{"compound": "perovskite SrTiO3 with 1 Ti replaced by In and 1 O by F in a supercell of 8 formula units", "system": "lowest-energy config. found, stress = 0, SG P1, pseudocubic a ≤ b ≤ c", "method": "DFT (LDA)", "remark": "not checked against measurements", "lattice constant a [angstrom]": 3.883, "b-axis lattice constant [angstrom]": 3.883, "c-axis lattice constant [angstrom]": 3.893, "volume per formula unit [Å^3]": 58.69, "mean interoctahedral B–X–B bond angle [degrees]": 165.9, "max(abs(α − 90°), abs(β − 90°), abs(γ − 90°)) [degrees]": 0.2}
{"compound": "elementary step H2* → 2H* on Rh(111) with an O precoverage of 11.9 × 10¹⁴ atoms/cm²", "system": "supercell area of 1.01 nm²", "method": "r²SCAN+rVV10//rev-vdW-DF2", "remark": "not checked against measurements; the slab's lower magnetic state isn't used", "reaction energy at infinite separation of the adsorbed species [eV]": -0.19}